Calculated properties

amorphous Si3N4 with 4.3 F and 4.3 NH per nm², C atom (bonded to H, N and C; one of 2 alike) of intact adsorbed pyridine, coverage 0.86 per nm²; HSE06 ΔSCF on r2SCAN+rVV10 geometries (remark: its lab check passed, but had no case like this; one small patch, and a learned potential made the glass; the surface is metastable, as it has a lower form; less sure, as electrons probably drifted into a level that the hole pulls down); EB(C 1s) (adsorbate-free surface E_vac = 0, calibrated to one experimental line) 291.93 eV
Ru(0001), with a quarter layer of O in hcp hollows (2×2), C atom (bonded to 2 H, C and Zn; C-C 1.53 Å, C-Zn 1.97 Å) of intact adsorbed ZnEt2, coverage 0.57 per nm²; RPBE ΔSCF on r2SCAN+rVV10 geometries (remark: its lab check passed, but had no case like this; at best metastable, as a reacted form is lower); C 1s binding energy (referenced to the Fermi level, calibrated to one measured line) 283.10 eV
(100)-oriented Si0.5Ge0.5 with a bare surface (tilted dimers, p(2×2) superstructure), C atom (in CH3; bonded to 3 H, and to Si of the surface) of reacted InMe3 (split into CH3In (on Ge and Si), CH3 (on Ge) and CH3 (on Si)), areal coverage of 0.82 per square nanometer; PBEsol ΔSCF on r2SCAN+rVV10 geometries (remark: its lab check passed, but had no case like this; one random arrangement of the alloy; other products may be lower); EB(C 1s) (adsorbate-free surface E_vac = 0, calibrated to one experimental line) 288.87 eV
hydroxylated monoclinic HfO2(-111), with 2.3 terminal OH and 2.3 bridging OH per nm², C atom (in C6H17HfN3; bonded to 2 H, N and Hf) of the adsorbed product of the step O-Hf(NMe2)3* + O → O-Hf(NMe2)2(NMeCH2)* + OH (earlier: Hf(NMe2)4 binds at O-H and loses NMe2 as HNMe2), coverage 0.76 per nm²; PBEsol ΔSCF on r2SCAN+rVV10 geometries (remark: its lab check passed, but had no case like this; the product may have lower forms; less sure, as electrons probably drifted into a level that the hole pulls down; about the mean of a spin-split line); EB(C 1s) (adsorbate-free surface E_vac = 0, calibrated to one experimental line) 289.56 eV
α-cristobalite SiO2 (101) with a trimethylsiloxy grafting density of 2.4 nm⁻² and a surface OH density of 2.4 nm⁻², C atom (in a molecule with no bond to the surface; bonded to 3 H and N; one of 4 alike) of intact adsorbed W(NtBu)2(NMe2)2, areal coverage of 0.61 per square nanometer; HSE06 ΔSCF on r2SCAN+rVV10 geometries (remark: its lab check passed, but had no case like this; one of several forms of this termination); EB(C 1s) (adsorbate-free surface E_vac = 0, calibrated to one experimental line) 289.98 eV
anatase TiO2(001) hydroxylated to 4.7 terminal OH groups/nm², C atom (in C11H18OTi; bonded to 3 H and O) of the adsorbed product of the step O-H* + O-Ti(C5Me5)(OMe)2* → (O)2Ti(C5Me5)(OMe)* + MeOH (earlier: Ti(C5Me5)(OMe)3 binds at O-H and loses OMe as MeOH), areal coverage of 0.78 per square nanometer; HSE06 ΔSCF on r2SCAN+rVV10 geometries (remark: its lab check passed, but had no case like this; the real surface's full reconstruction is left out; the product may have lower forms); EB(C 1s) (adsorbate-free surface E_vac = 0, calibrated to one experimental line) 291.87 eV
monoclinic ZrO2(-111) hydroxylated to 4.5 bridged OH groups/nm², C atom (bonded to 2 H, O and C; one of 4 alike) of intact adsorbed Si(OEt)4, areal coverage of 0.75 per square nanometer; HSE06 ΔSCF on r2SCAN+rVV10 geometries (remark: its lab check passed, but had no case like this; a bond of the surface opens); EB(C 1s) (adsorbate-free surface E_vac = 0, calibrated to one experimental line) 291.48 eV
bare W(110) surface, C atom (bonded to H and 2 C, and to 3 W of the surface) of intact adsorbed Pt(MeCp)Me3, areal coverage of 0.88 per square nanometer; PBEsol ΔSCF on r2SCAN+rVV10 geometries (remark: its lab check passed, but had no case like this; partly dissociated, with a bond stretched by over 18%; at best metastable, as a reacted form is lower); C 1s binding energy (referenced to the Fermi level, calibrated to one measured line) 284.70 eV
O(2×1)/Mo(110) with threefold-hollow adsorption at θ_O = 0.5, C atom (bonded to 3 H and C; one of 4 alike) of intact adsorbed Si(OEt)4, areal coverage of 0.89 per square nanometer; RPBE ΔSCF on r2SCAN+rVV10 geometries (remark: its lab check passed, but had no case like this; at best metastable, as a reacted form is lower; the hole is probably overscreened in this small cell); C 1s binding energy (referenced to the Fermi level, calibrated to one measured line) 285.33 eV
hydroxylated α-Al2O3(0001), with 15.3 bridging OH per nm², C atom (in a molecule with no bond to the surface; bonded to 2 H and 2 C; one of 2 alike) of intact adsorbed (benzene)(1,3-cyclohexadiene)ruthenium, coverage 0.73 per nm²; r2SCAN ΔSCF on r2SCAN+rVV10 geometries (remark: its lab check passed, but had no case like this); EB(C 1s) (adsorbate-free surface E_vac = 0, calibrated to one experimental line) 289.02 eV
clean Si(100)-p(2×2) surface with asymmetric dimers, C atom (bonded to H, 2 C and Pt; one of 2 alike) of intact adsorbed Pt(MeCp)Me3, areal coverage of 0.85 per square nanometer; PBEsol ΔSCF on r2SCAN+rVV10 geometries (remark: its lab check passed, but had no case like this; partly dissociated, with a bond stretched by over 18%; at best metastable, as a reacted form is lower); EB(C 1s) (adsorbate-free surface E_vac = 0, calibrated to one experimental line) 289.69 eV